| formula | case | functional | remark | result |
|---|---|---|---|---|
| gas-phase abstraction Ru(C2H5)Cp(CO)2 + Cl → Ru(CH3CH)Cp(CO)2 + HCl | - | r2SCAN-D4//ωB97X-D3(BJ) | the same calculation in ωB97M-V missed its lab check on transition metals' reaction enthalpies | ΔH_rxn at 298 K -45.7 kJ/mol |
| Sn(CH3)4 + CH3C(O)OH → Sn(CH3C(O)O)(CH3)3 + CH4 (protonolysis, gas phase) | - | ωB97M-V//ωB97X-D3(BJ) | - | ΔH_rxn at 298 K -92.7 kJ/mol; ΔG_rxn (100 °C, 1 bar) -85.4 kJ/mol; ΔG_rxn (200 °C, 1 bar) -82.8 kJ/mol; ΔG_rxn (300 °C, 1 bar) -80.0 kJ/mol; ΔG_rxn (400 °C, 1 bar) -77.1 kJ/mol |
| the gas-phase protolysis B(CH3)3 + HI → BI(CH3)2 + CH4 | - | r2SCAN-D4//ωB97X-D3(BJ) | - | ΔH_rxn at 298 K -74.0 kJ/mol |
| Nb(NH2)2F3 + NH3 → Nb(NH2)3F2 + HF (gas-phase protonolysis) | - | PW6B95-D3(BJ)//ωB97X-D3(BJ) | the same calculation in ωB97M-V missed its lab check on transition metals' reaction enthalpies | ΔH_rxn at 298 K 85.8 kJ/mol |
| Ta(CH3O)2(OH)3 + H2O → Ta(CH3O)(OH)4 + CH3OH (gas-phase protonolysis) | - | r2SCAN-D4//ωB97X-D3(BJ) | the same calculation in ωB97M-V missed its lab check on transition metals' reaction enthalpies | ΔH_rxn at 298 K 15.1 kJ/mol |
| gas-phase oxidative addition Ru(cymene) + CH4 → RuH(cymene)(CH3) | cymene: p-cymene | PW6B95-D3(BJ)//ωB97X-D3(BJ) (ωB97X-V for some structures) | the same calculation in ωB97M-V missed its lab check on transition metals' reaction enthalpies | ΔH_rxn at 298 K -76.8 kJ/mol |
| gas-phase abstraction Ir(EtCp)(CO)2 + O → Ir(cyclo[C(CHCH3)CHCHCHCH])(CO)2 + OH | - | PBE0-D3(BJ)//ωB97X-D3(BJ) | the same calculation in ωB97M-V missed its lab check on transition metals' reaction enthalpies | ΔH_rxn at 298 K -69.4 kJ/mol |
| W(CH3)6 + HBr → W(CH3)5Br + CH4 (gas-phase protonolysis) | - | PBE0-D3(BJ)//ωB97X-D3(BJ) | the same calculation in ωB97M-V missed its lab check on transition metals' reaction enthalpies | ΔH_rxn at 298 K -157.1 kJ/mol |